Calculated properties

1. PdPaI6 (C2/m): HSE06 hybrid DFT calculated minimum direct band gap 1.34 eV